First-principles data

Within PBEsol+D3(BJ), AlInGa4As6 (space group Cm) (remark: doubtful: it includes the strain energy of another functional's geometry) is found to have an enthalpy of mixing ΔH_mix from the Imm2 end members InGa2As3 and AlGa2As3 of 2.112 meV per atom.